DFT results

r2SCAN gives the C–S complex (C_O–S_O) in m-hafnium(IV) oxide (charge +4, at a 3-fold site of O, C1 symmetry, local vibrational mode: the highest of 3, mainly a stretch of O-C) a proportion of the vibrational mode's kinetic energy localised on the carbon of the defect of 0.61, a fraction of the mode's kinetic energy on one O atom 1.30 Å from the defect C atom of 0.35 and a fraction of the mode's kinetic energy on one O atom 1.34 Å from the defect C atom of 0.03. r2SCAN+rVV10 gives SiMe4 adsorbed on α-cristobalite SiO2(101) with 4.9 Si-CH3 per nm² (associative (non-dissociative) adsorption at 0.61 nm⁻²) a slab deformation energy of 0.02 eV, an E_def(adsorbate) of 0.01 eV, an interaction energy of the deformed adsorbate and surface of -0.33 eV and an adsorption energy contribution from nonlocal vdW correlation of -0.25 eV. HSE06 (relaxed in HSE06) gives O_i in amorphous InGaZnO4 with a low mass density of 4.75 g/cm³ (where the defect of charge 0 is a peroxide species, first O coordinated to Ga at 1.90 and 1.95 Å, second to Zn at 2.07 Å and In at 2.33 Å) (remark: a learned potential made the glass; not checked against measurements, and a related check on crystals missed; the RPA puts such levels lower in energy; one site in one model) a (0/2−) level's depth below the conduction band minimum of 1.10 eV. RPBE//PBE0-D3(BJ) predicts that the gas-phase reaction AlH2(Me-amd) → AlH(CH3NC(CH2)NCH3) + H2 (Me-amd: N,N'-dimethylacetamidinate) (remark: the same calculation in ωB97M-V missed its lab check on main-group barriers) has an activation enthalpy ΔH‡ at 298 K, one step of 200.1 kJ/mol. CCSD(T)//ωB97X-D3(BJ) predicts that the gas-phase dissociative electron attachment e⁻ + RuS → Ru⁻ + S (remark: not checked against measurements; an atom's spin-orbit lowering may be too small) has a thermochemical threshold E_th(0 K) of 2.96 eV. RPBE predicts that Co(0001) with Mn in a quarter of its top layer (remark: the added element's arrangement is assumed) has a work function of 4.5 eV. r2SCAN gives Mo (molybdenum) in Im-3m, cubic (pure shear stress on the (110) plane in the [001] direction) a shortest interatomic distance d(Mo–Mo) at the highest stress for pairs that were neighbours before straining of 2.55 angstrom and a longest Mo–Mo bond length at peak stress (bonds as defined in the unstrained crystal) of 3.32 angstrom. LAK ΔSCF on r2SCAN geometries gives an O atom (neighbours Ga at 1.85 Å (which has 4 O), Ga at 1.93 Å (4 O), Ga at 2.05 Å (5 O)) in non-crystalline In–Ga–Zn oxide with [In]:[Ga]:[Zn] = 1:3:2 (quenched structure 2, no defects) (remark: not checked against measurements; a learned potential made the glass) an O 1s binding energy relative to the average for oxygen in the defect-free film of 0.46 eV. r2SCAN+rVV10 predicts that AlEt3 adsorbed on Si(100)-(2×1), with one H on each dimer atom (associative (non-dissociative) adsorption at 0.85 nm⁻²) (remark: not checked against measurements; counts from the monomer, though the vapour can be largely dimers) has an adsorption energy, negative when adsorption is favourable of -0.68 eV. harmonic transition-state theory on optB88-vdW//rev-vdW-DF2 gives Ir(CO)4* → Ir(CO)3* + CO* on Ir(111) (remark: the same calculation in rev-vdW-DF2 missed its lab check on barriers; a ligand is bound by another atom than usual) a log10(k_f/s⁻¹) at 200 °C of 12.4, a log10(k_f/s⁻¹) at 300 °C of 12.6 and a log10(k_f/s⁻¹) at 400 °C of 12.7. r2SCAN gives Lu-substituted AlN in the zinc blende structure, with a Lu cation site fraction of 16.7% (fully relaxed, single Al40Lu8N48 SQS) (remark: not checked against measurements) an a-axis length of 4.492 angstrom. ωB97M-V//ωB97X-D3(BJ) gives gaseous SnCl4(py) (name: tetrachloro(pyridine)tin) (remark: not checked against measurements) a VIE of 10.57 eV, an EA (vertical) of 0.65 eV, an adiabatic electron affinity (AEA) of 2.04 eV and an anion vertical electron detachment energy (VEDE) of 3.20 eV. optB88-vdW//r2SCAN+rVV10 gives the reaction EtI → I* + C2H5* (EtI = iodoethane) on amorphous Al2O3 surface bearing 7.2 OH groups per nm² (lateral cell area: 1.11 nm²) (remark: r2SCAN+rVV10 missed its lab check on barriers; one patch of a glass that a learned potential made; other bonds change too; the slab has a lower form) a reaction barrier from the adsorbed state of 1.33 eV and a TS energy relative to separated reactants of 0.57 eV. r2SCAN+rVV10 gives wurtzite Al0.67Sc0.33N with Zn on 8.33% of the cation sites and Hf on 8.33% of the cation sites (stress-free, one quasi-random Al24Sc16Hf4Zn4N48 cell, single domain) (remark: not checked against measurements) an elastic stiffness coefficient c11 (Voigt notation) of 285 GPa, an elastic stiffness coefficient c12 (Voigt notation) of 155 GPa, an elastic stiffness coefficient c13 (Voigt notation) of 137 GPa, an elastic stiffness coefficient c33 (Voigt notation) of 163 GPa and an elastic stiffness coefficient c44 (Voigt notation) of 98 GPa. r2SCAN+rVV10 on rev-vdW-DF2 geometries gives an ordered monolayer of the thiol C12H10S (R-SH → RS* + ½ H2, R = biphenyl-4-yl) on (111) face of bare gold (molecules packed at 4.58 per nm², 2 to a cell) (remark: this kind of calculation missed its lab check; without the metal adatoms that real thiolates bind; such changes were mostly too negative; without the herringbone reconstruction) a work function shift relative to the uncoated surface of -1.32 eV. RPBE+D4 gives interstitial C at the coincidence interface of B20 CoSi(001) with two sheets of graphene (a single solute atom per 0.77 nm², 4:15 in-plane cell ratio, misoriented by 15°, graphene strained 0.8%/-3%) (remark: the same calculation in r2SCAN missed its lab check; an idealized interface, with no sites tried inside the graphene; the interface was relaxed in a higher electronic state; the host has moments that may be an artifact) a free-surface minus interface segregation energy per solute atom (Rice-Wang, negative = embrittling), with the solute on the CoSi fracture surface of -0.17 eV. transition-state theory with Eckart tunneling on PW6B95-D3(BJ)//ωB97X-D3(BJ) predicts that the formation of CH3SiCl(CH3)SiCl2CH3 from SiCl(CH3)3 and SiCl2 via gas-phase insertion (remark: the same calculation in ωB97M-V missed its lab check on rates; may be far slower at low pressure) has a log10 of the high-pressure-limit rate constant (cm³ molecule⁻¹ s⁻¹) at 100 °C of -29.6, a log10 of the high-pressure-limit rate constant (cm³ molecule⁻¹ s⁻¹) at 200 °C of -26.6, a log10 of the high-pressure-limit rate constant (cm³ molecule⁻¹ s⁻¹) at 300 °C of -24.6 and a log10 of the high-pressure-limit rate constant (cm³ molecule⁻¹ s⁻¹) at 400 °C of -23.2. CCSD(T)//ωB97X-D3(BJ) predicts that the gas-phase dissociation Mo(CO)(NH3) → Mo(NH3) + CO (remark: not checked against measurements; a ground state's spin is unsure) has a bond dissociation energy at 0 K of 1.26 eV. r2SCAN-D4//ωB97X-D3(BJ) gives the formation of NbBr4 and CH3Br from NbBr5 and CH3 via gas-phase abstraction (remark: the same calculation in ωB97M-V missed its lab check on transition metals' reaction enthalpies) a Δ_rH(298 K) of -49.3 kJ/mol. r2SCAN+rVV10 predicts that a W atom (bonded to 6 Cl) of gaseous tungsten hexachloride (WCl6) (isolated molecule) has an interatomic distance between bonded W and Cl atoms of 2.29 angstrom. transition-state theory with Eckart tunneling on r2SCAN-D4//ωB97X-D3(BJ) predicts that the gas-phase ligand exchange Si(CH3)3(N(CH3)2) + BH3 → SiH(CH3)3 + BH2N(CH3)2 (remark: not checked against measurements; overstated, as the saddle lies below the reactants) has a log10 of the high-pressure-limit rate constant (cm³ molecule⁻¹ s⁻¹) at 100 °C of -9.5, a log10 of the high-pressure-limit rate constant (cm³ molecule⁻¹ s⁻¹) at 200 °C of -10.3, a log10 of the high-pressure-limit rate constant (cm³ molecule⁻¹ s⁻¹) at 300 °C of -11.0 and a log10 of the high-pressure-limit rate constant (cm³ molecule⁻¹ s⁻¹) at 400 °C of -11.5. HSE06 predicts that an O vacancy near the interface of amorphous Al2O3 on amorphous In3GaZn2O8 (5.4 Å into the amorphous In3GaZn2O8 from interface 1, at a site bonded to 3 In + 1 Zn, Fermi level at the VBM of amorphous In3GaZn2O8, against O2 molecules) (remark: one site in one model; a nearby site is lower; a lower state of another sort isn't counted; a lower structure may be missing; not checked against measurements) has a ΔE_f, charge state +2 of -1.31 eV. LAK on r2SCAN geometries predicts that InGaZnO4:B (R3m, 25% substitution on the In site, [B] = 3.1×10²¹ cm⁻³) (Ga and Zn ordered into separate layers, periodic C_1h impurity centers in the neutral charge state, lattice vectors from r2SCAN before doping, SOC off) (remark: not checked against measurements; the host is distorted throughout the cell) has an impurity potential seen by electrons 2.69 eV from E_C at a crystal momentum transfer of 1.12 Å⁻¹ (rms matrix element × V_cell) of 34 eV Å³. HSE06 predicts that interstitial Ti in B-Nb2O5 in C2/c (remark: a lower state may be missing; this method missed its lab check on levels) has a ZPL position for hole capture by a center of charge +3 of 3.30 eV, a reorganisation energy λ for hole capture by a centre of charge +3 of 1.22 eV, a mean energy of the phonons coupled to hole capture by a centre of charge +3 of 72 meV, a lower bound on the HR factor for hole capture at charge +3 of 16.8, a classical NMP hole-capture barrier (initial charge state +3) of 0.90 eV and a PL peak position for radiative hole capture by the +3 charge state of 2.09 eV. a collision-limit estimate on PBE0-D3(BJ) gives the gas-phase reaction V(OEt)4 → V(OEt)3 + OEt (remark: not checked against measurements) an upper bound on log10(k∞/s⁻¹) at 200 °C of -14.8, an upper bound on log10(k∞/s⁻¹) at 300 °C of -8.6 and an upper bound on log10(k∞/s⁻¹) at 400 °C of -4.2. r2SCAN gives silver in place of an tantalum atom in amorphous Ta40W35Si25 (mean value over the sites sampled) (remark: not checked against measurements; a learned potential made the glass; only 1 site gave a value; sites were chosen for an easy hop of the host's atom) an E_bind to an adjacent Ta vacancy (> 0 for attraction) of 0.27 eV, a ΔE‡ for the hop into a neighboring Ta vacancy of 0.34 eV and a vacancy-mechanism activation energy referenced to Ta self-diffusion, ΔE_m − E_b with E_b positive for attraction of -0.40 eV. HSE06 on r2SCAN geometries gives an O atom (bonded to 4 In at 2.07 to 2.33 Å) in non-crystalline In–Ga–Zn oxide with [In]:[Ga]:[Zn] = 3:1:1 (quenched structure 1, no defects) (remark: such values missed their lab check; a learned potential made the glass) a ¹⁷O quadrupole coupling C_Q (eQV_zz/h) of -1.92 MHz. r2SCAN with semicore states gives an O atom (bonded to 1 In and 3 Zn at 1.91 to 2.08 Å) in a-In-Zn-O (cation ratio In:Zn = 1:3) (quenched structure 3, no defects) (remark: such values missed their lab check; a learned potential made the glass; the sign means little, as η is near 1) a ¹⁷O quadrupole coupling C_Q (eQV_zz/h) of -1.74 MHz. rev-vdW-DF2 predicts that S in place of one Ru atom 2.3 Å below the stepped Ru(10-15) surface (remark: this method missed its lab check on pure metals; metastable, as the impurity lies over 1 eV lower away from the site) has a substitutional formation energy E_f (μ_S from gaseous H2S minus H2, μ_Ru from bulk solid Ru) of 1.23 eV and a ΔE_seg (this site minus the equivalent site at 3.9 Å depth) of -0.50 eV. r2SCAN+rVV10 predicts that an N atom (bonded to 2 C, and to Ge of the surface) of intact adsorbed pyridine on Ge(100)-p(2×2) (clean, buckled dimers) (surface coverage 0.78 nm⁻²) has an interatomic distance between bonded N and C atoms of 1.34 angstrom, a d(N–Ge_surf) of 2.04 angstrom and a height h above the top non-H atom of the adsorbate-free slab of 1.2 angstrom. r2SCAN with HSE06 band edges predicts that Ag on Sn's site in rutile SnO2 in P42/mnm has a highest stable charge state of 1 e and a lowest stable net charge of -1 e. RPBE on rescaled r2SCAN geometries predicts that an unsupported 0.62-nm-thick nanosheet with (111) faces, made of NiSi2 (nickel disilicide) in Fm-3m, cubic (conduction along [10-1] at 300 K, slab of 6 atomic layers cleaved to leave Si 0.78 Å above the underlying Ni plane on each face, ordered array of 8 F adatoms per nm² on the upper face) (remark: not checked against measurements) has a ballistic electrical conductance per unit transverse length of 5.50 G₀/nm, a ballistic conductance normalised to cross-sectional area of 0.673 ×10¹⁵ S/m², an area-normalized ballistic conductance relative to bulk of 1.13 and a conductivity relative to bulk at the same constant relaxation time of 1.08.